First-principles data

rev-vdW-DF2 predicts that RuCl(CO)2 adsorbed on Al-terminated RuAl(100) has a shortest interfacial Ru–Al bond, adsorbate Ru to surface Al of 2.43 angstrom, a shortest bond between an Ru atom of the adsorbate and an Ru atom of the surface of 3.04 angstrom, a shortest interfacial Cl–Al bond, adsorbate Cl to surface Al of 2.25 angstrom, an adsorbate Ru–C bond length of 1.89 angstrom, an adsorbate C–O bond length of 1.17 angstrom and an adsorbate Ru–Cl bond length of 2.66 angstrom.